Simulation summary

Compound & Symmetry & System & Functional & Remark & CBM effective mass [m_e] \\
\hline
ClCuSe$_{2}$ & P2$_{1}$/c & two-dimensional (2D) nanosheet, 1 layer & DFT (LDA) & - & 1.08 \\
AlGaS$_{4}$Sr & P4/nbm & - & hybrid DFT (HSE06) & - & 0.38 \\
AsCuF$_{5}$ & C2/c & - & r2SCAN+D3(BJ) & not the ground state; doubtful & 2.91 \\
BBrO$_{3}$Sn$_{2}$ & P321 & - & MGGAC & - & 0.77 \\
PbHg3Se4 & I-42m & - & DFT (PBEsol) & - & 0.22 \\
AsS$_{6}$SbSc$_{2}$ & Pm & - & GLLB-SC & - & 0.74 \\
Pb5S2I6 & C2/m & sheet, 2 layers & vdW-DF-cx & - & 0.37 \\
BiCs$_{2}$I$_{6}$In & R3 & - & mTASK & - & 0.16 \\
CLiN & Pnma & - & v2-sregTM & - & 1.29 \\
AlGaS$_{2}$Se & Cmc2$_{1}$ & - & MS1 & - & 0.34 \\
Ag$_{2}$GeTe$_{3}$ & Cmc2$_{1}$ & - & DFT (r2SCAN) & doubtful: the gap is so narrow that the bands may be inverted & 0.06 \\
CsCNSe & Pnma & - & DFT (r2SCAN) & - & 0.89 \\
Mg3Mn2SnBr18 & P-1 & - & DFT (PBEsol) & doubtful: it relaxed to a cell whose proportions differ from the given one's by over 8% & 1.34 \\
Cu2HPS4 & P1 & - & DFT (PBEsol) & - & 0.48 \\
CaI$_{4}$Tl$_{2}$ & C2/m & - & optB88-vdW & - & 0.46 \\
BrClIPt & C2 & - & DFT (r2SCAN) & - & 0.77 \\
MoO$_{11}$Ta$_{2}$W & R3m & - & DFT (LDA) & - & 0.67 \\
CsLiO$_{4}$Se & F$\bar{4}$3m & - & DFT (r2SCAN) & - & 0.63 \\
Cs2BaZnCdS4 & Cm & - & DFT (r2SCAN) & - & 0.32 \\
Bi$_{6}$ClIO$_{8}$ & I4/mmm & - & DFT (PBEsol) & - & 0.25 \\
Al$_{8}$Fe$_{3}$RuTi$_{4}$ & P$\bar{4}$3m & - & AM05 & - & 3.24 \\
AgLaSeTe & R$\bar{3}$m & - & r2SCAN+rVV10 & - & 0.64 \\
MgGaAlS3Se & P1 & - & LAK & - & 0.34 \\
Sn4GeS4Se6 & Cm & sheet, 1 layer & r2SCAN+D3(BJ) & - & 0.37 \\
Ca3PBrCl2 & P4/mmm & - & LAK & - & 0.45 \\
CrF$_{6}$InSc & C2 & - & PBEsol+U & doubtful & 3.73 \\
NaTaOCl4 & C2/m & sheet, 1 layer & r2SCAN+rVV10 & - & 1.19 \\
HRb$_{2}$SbSn & P2$_{1}$/m & - & DFT (r2SCAN) & - & 0.19 \\
In$_{2}$S$_{2}$Se$_{3}$ & Cm & - & MS-PBEl & - & 0.23 \\
Br$_{6}$Pb$_{2}$Sr & C2/m & - & hybrid DFT (HSE06) & - & 0.47 \\
As$_{2}$Ir$_{2}$SeTe & P2$_{1}$ & - & HLE16 & - & 0.33 \\
AlGa$_{2}$InP$_{3}$Sb & Pm & - & DFT (r2SCAN) & - & 0.15 \\